Computed values

r2SCAN meta-GGA run on AgAlTe2 (space group I-42d), (102) surface finished: surface formation energy = 0.4 J m-2
r2SCAN meta-GGA run on Ta₂V₄InSn(100) (space group #123) finished: surface formation energy = 1.8 J m-2
r2SCAN meta-GGA run on praseodymium trihydride(001) (space group #59) finished: surface formation energy = 0.9 J m-2
r2SCAN meta-GGA run on Mn₁₁CoGe₄(100) (space group #25) finished: surface formation energy = 1.3 J m-2
r2SCAN meta-GGA run on Cs2AgInCl6 double perovskite (space group Fm-3m), (210) surface (remark: perhaps lowered by a distortion) finished: surface formation energy = 0.3 J m-2
r2SCAN meta-GGA run on Cs₂HgSn(110) (space group #63) finished: surface formation energy = 0.2 J m-2
r²SCAN+U run on Cu₂NiCl₆(101) (space group #12) finished: surface formation energy = 0.0 J m-2
r2SCAN meta-GGA run on Hf2Ni9Ge (space group P4/mmm), (102) surface, no spin finished: surface formation energy = 2.6 J m-2
r²SCAN+rVV10 run on CdIn₂SnBi₄(102) (space group #121) finished: surface formation energy = 0.5 J m-2
r2SCAN meta-GGA run on HgCd₂(111) (space group #139) finished: surface formation energy = 0.5 J m-2
r2SCAN meta-GGA run on BaRu₂O₆(10-11) (space group #162) finished: surface formation energy = 0.8 J m-2
r2SCAN meta-GGA run on Sc₃Pt₂In₃(21-31) (space group #189) finished: surface formation energy = 1.4 J m-2
r²SCAN+rVV10 run on Cr₂Se₂IBr(11-20) (space group #156) finished: surface formation energy = 0.8 J m-2
r2SCAN meta-GGA run on Mn₂Ir(010) (space group #65) finished: surface formation energy = 2.5 J m-2
r2SCAN meta-GGA run on LiAsSe₂(010) (space group #9) finished: surface formation energy = 0.2 J m-2
r2SCAN meta-GGA run on KNaTc2O6 (space group P4/mmm), (102) surface finished: surface formation energy = 1.1 J m-2
r2SCAN meta-GGA run on Sr₂Cu₂O₅(111) (space group #55) finished: surface formation energy = 1.1 J m-2
r2SCAN meta-GGA run on NaAlTe₂(201) (space group #12) (remark: perhaps lowered by a distortion) finished: surface formation energy = 0.1 J m-2
r2SCAN meta-GGA run on V₈GaC₄(20-3) (space group #12) finished: surface formation energy = 2.4 J m-2
r2SCAN meta-GGA run on Ti₄As₃(100) (space group #220) finished: surface formation energy = 1.3 J m-2
r2SCAN meta-GGA run on KGeH3 (space group Pnma), (310) surface finished: surface formation energy = 0.2 J m-2
r2SCAN meta-GGA run on Rb₆As₂TeSe₃S₄(11-1) (space group #8) finished: surface formation energy = 0.2 J m-2
r2SCAN meta-GGA run on Ti₃BO(201) (space group #62) finished: surface formation energy = 2.4 J m-2
DFT (PBEsol) run on Sr₃NiPd₈(10-11) (space group #160) finished: surface formation energy = 1.3 J m-2